Simulation summary

intermediate species in Si–O bond rupture via H2SO4 attack on Si(OSiH3)3-OH (a molecular model of SiO2) in aqueous medium, 3 further explicit waters, etchant at 1 mol/L, its parts already together, associative path; at this point: adduct by ωB97M-V/SMD//B3LYP-D4 → Si-O WBO (bond to leaving group) 0.32, IAO charge on the central Si atom 1.88 e, IAO charge q(O) of the leaving atom -0.69 e
third intermediate in the aqueous cleavage of the Si-O bond of SiF3-OSi(CH3)3 (a cluster model of a silylated oxide or low-k film) by acid hydrolysis with H3O⁺, 3 further explicit waters, etchant at 1 mol/L, associative path; at this point: adduct by ωB97M-V/SMD//B3LYP-D4 (remark: a structure keeps a stray imaginary mode) → Si-O WBO (bond to leaving group) 0.43, IAO charge on the central Si atom 2.04 e, IAO charge q(O) of the leaving atom -0.82 e
TS2 for Si–O bond cleavage in Si(OH)2F-OSiH3 (SiO2 cluster model) by aqueous NH2O⁻, 3 further explicit waters, etchant at 1 mol/L, associative path; at this point: Si-O breaks by ωB97M-V/SMD//B3LYP-D4 → Si-O WBO (bond to leaving group) 0.18, IAO charge on the central Si atom 1.94 e, IAO charge q(O) of the leaving atom -1.03 e
first transition state along the HF-mediated Si–O hydrolysis pathway of an aqueous Si(OH)2F-OSi(OH)3 cluster representing SiO2, 3 further explicit waters, etchant at 1 mol/L, associative path; at this point: Si-O forms by ωB97M-V/SMD//B3LYP-D4 → Si-O WBO (bond to leaving group) 0.70, IAO charge on the central Si atom 1.97 e, IAO charge q(O) of the leaving atom -1.02 e, Si-O Wiberg bond order (forming bond) 0.22
intermediate in the aqueous cleavage of the Si-O bond of Si(OSiH3)2Cl-OSiH3 (a cluster model of SiO2) by acid hydrolysis with H3O⁺, 3 further explicit waters, etchant at 1 mol/L, associative path; at this point: adduct by ωB97M-V/SMD//B3LYP-D4 → Si-O WBO (bond to leaving group) 0.67, IAO charge on the central Si atom 1.78 e, IAO charge q(O) of the leaving atom -0.99 e
second intermediate in the aqueous cleavage of the Si-O bond of SiF3-OSiH3 (a cluster model of SiO2) by acid hydrolysis with H3O⁺, 3 further explicit waters, etchant at 1 mol/L, associative path; at this point: adduct by ωB97M-V/SMD//B3LYP-D4 → Si-O WBO (bond to leaving group) 0.63, IAO charge on the central Si atom 2.02 e, IAO charge q(O) of the leaving atom -0.98 e
the first transition state in the aqueous cleavage of the Si-O bond of SiH2(OSiH3)-OSiH3 (a cluster model of hydrogen silsesquioxane) by HF with H3O⁺, 3 further explicit waters, etchant at 1 mol/L, its parts already together, associative path; at this point: Si-F forms and 2 H transfers by ωB97M-V/SMD//B3LYP-D4 → Si-O WBO (bond to leaving group) 0.57, IAO charge on the central Si atom 1.34 e, IAO charge q(O) of the leaving atom -1.00 e, Si-F Wiberg bond order (forming bond) 0.24
second transition state in the aqueous cleavage of the Si-O bond of Si(C2H5)(OH)2-OSiH3 (a cluster model of a low-k film or a silane's monolayer) by HF with H3O⁺, 3 further explicit waters, etchant at 1 mol/L, its parts already together, associative path; at this point: H transfer by ωB97M-V/SMD//B3LYP-D4 → Si-O WBO (bond to leaving group) 0.43, IAO charge on the central Si atom 1.83 e, IAO charge q(O) of the leaving atom -0.92 e
first transition state in the aqueous cleavage of the Si-O bond of Si(CH3)3-OSi(OH)3 (a cluster model of a silylated oxide or low-k film) by F⁻, 3 further explicit waters, etchant at 1 mol/L, associative path; at this point: Si-F forms by ωB97M-V/SMD//B3LYP-D4 → Si-O WBO (bond to leaving group) 0.54, IAO charge on the central Si atom 1.55 e, IAO charge q(O) of the leaving atom -1.04 e, Si-F Wiberg bond order (forming bond) 0.21
second transition state in the aqueous cleavage of the Si-O bond of Si(OH)3-OB(OH)3⁻ (a cluster model of borosilicate glass) by acid hydrolysis with H3O⁺, 3 further explicit waters, etchant at 1 mol/L, associative path; at this point: Si-O breaks and 2 H transfers by ωB97M-V/SMD//B3LYP-D4 → Si-O WBO (bond to leaving group) 0.34, IAO charge on the central Si atom 1.88 e, IAO charge q(O) of the leaving atom -0.73 e
first transition state in the aqueous cleavage of the Si-O bond of Si(C(CH3)3)(OH)2-OSiH3 (a cluster model of a low-k film or a silane's monolayer) by OH⁻, 3 further explicit waters, etchant at 1 mol/L, associative path; at this point: Si-O forms by ωB97M-V/SMD//B3LYP-D4 → Si-O WBO (bond to leaving group) 0.62, IAO charge on the central Si atom 1.74 e, IAO charge q(O) of the leaving atom -1.03 e, Si-O Wiberg bond order (forming bond) 0.24
first transition state in the aqueous cleavage of the Si-O bond of Si(CH3)(OH)2-OSiH3 (a cluster model of a low-k organosilicate) by F⁻ with NH4⁺, 3 further explicit waters, etchant at 1 mol/L, its parts already together, associative path; at this point: Si-F forms by ωB97M-V/SMD//B3LYP-D4 → Si-O WBO (bond to leaving group) 0.65, IAO charge on the central Si atom 1.81 e, IAO charge q(O) of the leaving atom -1.03 e, Si-F Wiberg bond order (forming bond) 0.20
first intermediate in the aqueous cleavage of the Si-O bond of Si(NH2)2(OH)-OSiH3 (a cluster model of silicon oxynitride) by HF with H3O⁺, 3 further explicit waters, etchant at 1 mol/L, its parts already together, associative path; at this point: adduct by ωB97M-V/SMD//B3LYP-D4 → Si-O WBO (bond to leaving group) 0.70, IAO charge on the central Si atom 1.87 e, IAO charge q(O) of the leaving atom -1.02 e, Wiberg bond index of the newly formed Si–F bond 0.50
the second intermediate in the aqueous cleavage of the Si-O bond of Si(OSiH3)F2-OSiH3 (a cluster model of SiO2) by F⁻ with NH4⁺, 3 further explicit waters, etchant at 1 mol/L, its parts already together, associative path; at this point: adduct by ωB97M-V/SMD//B3LYP-D4 → Si-O WBO (bond to leaving group) 0.54, IAO charge on the central Si atom 1.92 e, IAO charge q(O) of the leaving atom -1.01 e
the second transition state in the aqueous cleavage of the Si-O bond of Si(OSiH3)2(OH)-OSiH3 (a cluster model of SiO2) by water (helped by acetic acid), 3 further explicit waters, etchant at 1 mol/L, associative path; at this point: Si-O breaks and 2 H transfers by ωB97M-V/SMD//B3LYP-D4 → Si-O WBO (bond to leaving group) 0.39, IAO charge on the central Si atom 1.88 e, IAO charge q(O) of the leaving atom -0.86 e
the second transition state in the aqueous cleavage of the Si-O bond of SiH-O at a corner of the cage Si4O6, whose other corners bear H (a cluster model of hydrogen silsesquioxane) by acid hydrolysis with H3O⁺, 3 further explicit waters, etchant at 1 mol/L, associative path; at this point: Si-O breaks and 2 H transfers by ωB97M-V/SMD//B3LYP-D4 → Si-O WBO (bond to leaving group) 0.40, IAO charge on the central Si atom 1.60 e, IAO charge q(O) of the leaving atom -0.91 e
first intermediate in the aqueous cleavage of the Si-O bond of SiF3-OSi(OH)3 (a cluster model of SiO2) by HF with H3PO4, 3 further explicit waters, etchant at 1 mol/L, its parts already together, associative path; at this point: adduct by ωB97M-V/SMD//B3LYP-D4 → Si-O WBO (bond to leaving group) 0.69, IAO charge on the central Si atom 2.06 e, IAO charge q(O) of the leaving atom -1.03 e
first transition state in the aqueous cleavage of the Si-O bond of Si(OCH3)2(CH2OC(O)(CH2CH2CH3))-OCH3 by OH⁻, 3 further explicit waters, etchant at 1 mol/L, associative path; at this point: Si-O forms and H transfer by ωB97M-V/SMD//B3LYP-D4 → Si-O WBO (bond to leaving group) 0.64, IAO charge on the central Si atom 1.75 e, IAO charge q(O) of the leaving atom -0.77 e, Si-O Wiberg bond order (forming bond) 0.22
intermediate that forms when the F⁻ ion cleaves the Si–O bond of an aqueous Si(OSiH3)(OH)2-OSiH3 cluster representing SiO2, 3 further explicit waters, etchant at 1 mol/L, associative path; at this point: adduct by ωB97M-V/SMD//B3LYP-D4 → Si-O WBO (bond to leaving group) 0.65, IAO charge on the central Si atom 1.89 e, IAO charge q(O) of the leaving atom -1.01 e, Wiberg bond index of the newly formed Si–F bond 0.47
intermediate in the aqueous cleavage of the Si-O bond of Si(OSiH3)2(OH)-OSiH3 (a cluster model of SiO2) by water (helped by acetic acid), 3 further explicit waters, etchant at 1 mol/L, associative path; at this point: adduct by ωB97M-V/SMD//B3LYP-D4 → Si-O WBO (bond to leaving group) 0.54, IAO charge on the central Si atom 1.86 e, IAO charge q(O) of the leaving atom -0.99 e
the third transition state in the aqueous cleavage of the Si-O bond of Si(OH)2F-OSiH3 (a cluster model of SiO2) by water (helped by H2PO4⁻), 3 further explicit waters, etchant at 1 mol/L, associative path; at this point: Si-O breaks and H transfer by ωB97M-V/SMD//B3LYP-D4 → Si-O WBO (bond to leaving group) 0.20, IAO charge on the central Si atom 1.95 e, IAO charge q(O) of the leaving atom -0.89 e
third transition state in the aqueous cleavage of the Si-O bond of SiF-O at a corner of the cage Si4O6, whose other corners bear H (a cluster model of SiO2) by water, 3 further explicit waters, in pure water, associative path; at this point: Si-O breaks and H transfer by ωB97M-V/SMD//B3LYP-D4 → Si-O WBO (bond to leaving group) 0.34, IAO charge on the central Si atom 1.92 e, IAO charge q(O) of the leaving atom -0.94 e
fifth transition state in the aqueous cleavage of the Si-O bond of Si(OSi(OH)3)F2-OSi(OH)3 (a cluster model of SiO2) by F⁻, 3 further explicit waters, etchant at 1 mol/L, associative path; at this point: Si-O breaks by ωB97M-V/SMD//B3LYP-D4 → Si-O WBO (bond to leaving group) 0.17, IAO charge on the central Si atom 1.96 e, IAO charge q(O) of the leaving atom -0.88 e
the second transition state in the aqueous cleavage of the Si-O bond of Si(OH)3-OSi(OH)3 (a cluster model of SiO2) by HF, 3 further explicit waters, etchant at 1 mol/L, associative path; at this point: H transfer by ωB97M-V/SMD//B3LYP-D4 → Si-O WBO (bond to leaving group) 0.42, IAO charge on the central Si atom 1.92 e, IAO charge q(O) of the leaving atom -0.92 e
the second intermediate in the aqueous cleavage of the Si-O bond of Si(OH)2-O in the ring Si(OH)2O(SiH2O)4 (a cluster model of SiO2) by HF with H3O⁺, 3 further explicit waters, etchant at 1 mol/L, its parts already together, associative path; at this point: adduct by ωB97M-V/SMD//B3LYP-D4 → Si-O WBO (bond to leaving group) 0.68, IAO charge on the central Si atom 1.93 e, IAO charge q(O) of the leaving atom -1.02 e, Wiberg bond index of the newly formed Si–F bond 0.52
third saddle point along the reaction path for Si–O bond rupture by HF in water-solvated Si(OSiH3)(OH)2-OSiH3 (cluster model for SiO2), 2 further explicit waters, etchant at 1 mol/L, associative path; at this point: Si-O breaks by ωB97M-V/SMD//B3LYP-D4 → Si-O WBO (bond to leaving group) 0.20, IAO charge on the central Si atom 1.96 e, IAO charge q(O) of the leaving atom -0.88 e
third intermediate in the aqueous cleavage of the Si-O bond of SiF3-OAs(OH)2 (a cluster model of arsenic-doped oxide) by H3PO4, 3 further explicit waters, etchant at 1 mol/L, associative path; at this point: adduct by ωB97M-V/SMD//B3LYP-D4 → Si-O WBO (bond to leaving group) 0.42, IAO charge on the central Si atom 1.96 e, IAO charge q(O) of the leaving atom -0.76 e
second transition state in the aqueous cleavage of the Si-O bond of Si(OSiH3)2F-OSiH3 (a cluster model of SiO2) by F⁻ with NH4⁺, 3 further explicit waters, etchant at 1 mol/L, its parts already together, associative path; at this point: Si-O forms by ωB97M-V/SMD//B3LYP-D4 → Si-O WBO (bond to leaving group) 0.58, IAO charge on the central Si atom 1.92 e, IAO charge q(O) of the leaving atom -1.01 e, Si-O Wiberg bond order (forming bond) 0.06
first transition state in the aqueous cleavage of the Si-O bond of Si(OH)3-OSi(OH)3 (a cluster model of SiO2) by HF with H3PO4, 3 further explicit waters, etchant at 1 mol/L, its parts already together, associative path; at this point: Si-F forms and H transfer by ωB97M-V/SMD//B3LYP-D4 → Si-O WBO (bond to leaving group) 0.68, IAO charge on the central Si atom 1.93 e, IAO charge q(O) of the leaving atom -1.01 e, Si-F Wiberg bond order (forming bond) 0.21
aqueous SiF-O at a corner of the cube Si8O12, whose other corners bear H, prior to attack on the bond marked by the dash by ωB97M-V/SMD//B3LYP-D4 → Si-O WBO (bond to leaving group) 0.74, IAO charge on the central Si atom 2.03 e, IAO charge q(O) of the leaving atom -1.01 e, HOMO eigenvalue -11.425 eV, LUMO energy (may be a diffuse state) 0.795 eV
fourth transition state in the aqueous cleavage of the Si-O bond of Si(OH)2F-OSiH3 (a cluster model of SiO2) by acid hydrolysis with H3O⁺, 4 further explicit waters, etchant at 1 mol/L, associative path; at this point: Si-O breaks by ωB97M-V/SMD//B3LYP-D4 → Si-O WBO (bond to leaving group) 0.19, IAO charge on the central Si atom 1.97 e, IAO charge q(O) of the leaving atom -0.87 e
third saddle point along the reaction path for Si–O bond rupture by HF in water-solvated Si(OSiH3)F2-OSiH3 (cluster model for SiO2), 6 further explicit waters, etchant at 1 mol/L, associative path; at this point: H transfer by ωB97M-V/SMD//B3LYP-D4 → Si-O WBO (bond to leaving group) 0.48, IAO charge on the central Si atom 1.93 e, IAO charge q(O) of the leaving atom -0.94 e